We ran HSE on LiNbBr6 in R-3 and found that its theoretical least direct gap is 2.17 eV, its theoretical band gap with spin-orbit coupling is 1.91 eV and its theoretical least direct gap with spin-orbit coupling is 2.00 eV.
When Li8Sb2Te in Immm is calculated with HSE, the theoretical least direct gap is 1.43 eV, the theoretical band gap with spin-orbit coupling is 1.27 eV and the theoretical least direct gap with spin-orbit coupling is 1.41 eV.
When C24H18Cl4N2O8 in P-1 is calculated with HSE, the theoretical least direct gap is 1.60 eV and the theoretical band gap with spin-orbit coupling is 1.58 eV.
We ran r²SCAN on RbNTeO3F4 in P-1 and found that its theoretical least direct gap is 4.12 eV and its theoretical band gap with spin-orbit coupling is 4.10 eV.